When unstrained In2Ge2O7 (C2/m) is measured, the band gap is 4.43 eV.
Task: estimate the HLE17 result for cubic indium germanate (+2.4% strain applied along the [110] axis).
Answer: calculated smallest direct gap 2.088 eV